compound & space group & system & functional & Cauchy shear stress at 21% shear strain [GPa] & Cauchy shear stress at 24.5% shear strain [GPa] & Cauchy shear stress at 28% shear strain [GPa] & Cauchy shear stress at 31.5% shear strain [GPa] & Cauchy shear stress at 35% shear strain [GPa] & Cauchy shear stress at 38.5% shear strain [GPa] \\
\hline
GaAs (gallium arsenide) & F$\bar{4}$3m & ordered substitutional alloy with Al occupying 1/8 of the Ga sites, charge-neutral Ga$_7$AlAs$_8$ cell with F$\bar{4}$3m symmetry, sheared on the (111) plane in the [11$\bar{2}$] direction, remaining stresses relaxed to zero & RPBE & 4.64 & 4.98 & 5.20 & 5.31 & 5.27 & 5.15 \\